Computed values

DFT-PBEsol run on Sc2 Si1 (space group P63/mmc) finished: mean atomic volume = 18.5 Å³/atom
DFT-PBEsol run on Ge1 O4 Si1 (space group Cmmm) (remark: without LO-TO splitting) finished: highest optical phonon frequency at Γ = 871 cm^-1
DFT-PBEsol run on Cs3Cu3As2 (space group R-3m) finished: reciprocal of the direction-averaged inverse hole effective mass = 0.929 m_e, Hill-averaged shear modulus G_H = 8.04 GPa, Hill-averaged Young's modulus = 21.58 GPa, elastic tensor component C11 = 34.78 GPa, elastic tensor component C12 = 12.07 GPa, elastic tensor component C13 = 17.50 GPa
MACE-MPA-0 (machine-learned potential) run on Al1 Pt3 (space group Pm-3m), -2.25% uniaxial strain along [111], other dimensions held (remark: without LO-TO splitting) finished: highest optical phonon frequency at Γ = 218 cm^-1